With MACE-MPA-0 (machine-learned potential), we obtain for HfFe4Pd [F-43m] a ΔH$_f$ of -0.23 eV per atom. With DFT (PBEsol), we obtain for Ni$_2$NbPO$_7$ [Cm, monoclinic] (remark: not the ground state) a ΔH$_f$ of -1.76 eV per atom. Calculations on Ba$_4$MnZn$_3$Ge$_4$ [I$\bar{4}$2m, tetragonal] with DFT (PBEsol) yield a ΔH$_f$ of -0.44 eV per atom. With r2SCAN meta-GGA, we obtain for ZrPbO$_4$ [Cmmm, orthorhombic] a ΔH$_f$ of -2.36 eV per atom. With mBEEF, we obtain for VIrMn [P6$_3$/mmc, hexagonal] a ΔH$_f$ of -0.17 eV per atom. Calculations on Ag$_2$CdGeS$_2$Te$_2$ [C2, monoclinic] with r2SCAN meta-GGA yield a ΔH$_f$ of -0.32 eV per atom. Calculations on Hf$_3$ZrPd$_8$ [Immm, orthorhombic] with r2SCAN meta-GGA yield a ΔH$_f$ of -0.82 eV per atom. With r2SCAN meta-GGA, we obtain for Ga$_3$Al$_4$N$_7$ [R3m, rhombohedral] a ΔH$_f$ of -1.19 eV per atom. With r2SCAN meta-GGA, we obtain for SrCaSn$_2$O$_6$ [Imm2, orthorhombic] a ΔH$_f$ of -2.50 eV per atom. With WC, we obtain for Cs2PdTe2 [Immm] a ΔH$_f$ of -0.83 eV per atom. With BEEF-vdW, we obtain for CaYSe$_2$ [R$\bar{3}$m, rhombohedral] a ΔH$_f$ of -1.88 eV per atom. With rev-vdW-DF2, we obtain for dipalladium silicide [Fm$\bar{3}$m, cubic] a ΔH$_f$ of -0.53 eV per atom. In experiments on Pd2Si (P-62m), the formation enthalpy is -240 kJ/mol (298 K).